Simulation summary

Co₇Al intermetallic (Fm3̄m), biaxial ε∥ = +2.25%, (001) plane by MEAM (force field) → volume 12.1 Å³ per atom
Ni₂PdIn₄ intermetallic (R3̄m) by AM05 → density of states within about 0.2 eV of the Fermi level 0.558 states/eV per atom
CrRuTe (chromium ruthenium telluride) (Cmcm), pressure: 4 GPa by optB86b-vdW → calculated band gap 0.00 eV
Sc₅GaN₆ (scandium gallium nitride) (C2/m), biaxial ε∥ = +1%, (001) plane by SCAN (remark: doubtful) → mean electron mass 0.33 electron masses
GeSi₁₂C (R3m), biaxial ε∥ = +0.5%, (0001) plane by MACE-MPA-0 (machine-learned potential) → energy relative to the unstrained cell 0.563 meV/atom, mean in-plane stress, positive in tension 0.933 GPa
HfCrRuAl (F-43m), +0.8% biaxial strain in the (111) plane by DFT (r2SCAN) → net moment 0.75 μB per atom
C16H14IN3Se2 (P1) by HSE06+D3(BJ) (remark: doubtful) → mean electron mass 3.23 electron masses
Sr2UCu2S5 (C2/m), +1.5% shear strain between [001] and [010] by optPBE-vdW → largest spin moment on one atom 1.969 μB
TaSiP (P4/nmm) by DFT (LDA) → density of states within about 0.2 eV of the Fermi level 0.245 states/eV per atom
silver (Fm3̄m), biaxial ε∥ = +0.75%, (111) plane by DFT (LDA) → density of states within about 0.2 eV of the Fermi level 0.257 states/eV per atom, mean Fermi velocity 14.42 10⁵ m/s
Nb6CrOsRu4 (Immm) by DFT (r2SCAN) → density of states within about 0.4 eV of the Fermi level 0.897 states/eV per atom
Nb₃Zr₃VBi₂ intermetallic (P6̄2m) by HSE12 → calculated band gap 0.00 eV